Crystal & Space group & Case & Method & Remark & Result & measured \\
\hline
ordered Si$_{1.5}$Ge$_{1.5}$N$_4$ & #6 & - & revPBE & doubtful: it includes the strain energy of another functional's geometry & E$_{form}$ -0.3 eV per atom & - \\
AlN & F-43m & (110) surface, 9.2 Å film & HSE06@PBE & - & calculated E$_{gap}$ 4.0 eV & bulk AlN (zincblende, F-43m): band gap 5.4 eV (0 K) \\
(101)-oriented tetragonal ZrO$_2$ surface & - & t$_{film}$ = 11.8 Å & DFT-HSE06 & - & ionization energy 7.8 eV & - \\
(10$\bar{1}$1)-oriented TiO$_2$ surface & #154 & t$_{film}$ = 7.8 Å & DFT-PBEsol & - & electron affinity 4.5 eV & TiO2 (phase not stated): electron affinity 4.2 eV (approximate, solar cell photoanode) \\
CoRu & - & (001) film, about 12 Å thick, with Mn for the outermost Ru & optB88-vdW & - & workfunction 4.5 eV & - \\
InI & - & thin (001)-oriented layer, thickness ≈ 12 Å, Au substituted for the outermost In & DFT-PBEsol & - & electron affinity 4.4 eV & - \\
Sn2SSe3 & P21/m & - & PBE+D3(BJ) & - & E$_{form}$ -0.4 eV per atom & - \\
MgCd2Se2S & P21 & - & DFT-r2SCAN & - & E$_{form}$ -1.0 eV per atom & - \\
(100)-oriented Sc$_2$Ni$_2$Sn surface & #127 & t$_{film}$ = 10.7 Å & LDA (VWN) & - & mean density of states in a window of roughly ±0.2 eV centred on E$_F$ 0.594 states/eV per atom & - \\
Li2Bi2Se3S & Imm2 & (100) surface, 8.4 Å film & RPBE & - & ionization energy 4.7 eV & - \\
MgCdHg2Br8 & - & sheet & DFT-PBEsol & doubtful: it includes the strain energy of another functional's geometry & mixing energy relative to isostructural CdHgBr$_4$ and MgHgBr$_4$ sheets 0.932 meV per atom & - \\
Mg$_3$Zr$_3$Tl$_2$ & #38 & - & DFT (LDA) & - & mean density of states in a window of roughly ±0.4 eV centred on E$_F$ 0.720 states/eV per atom & - \\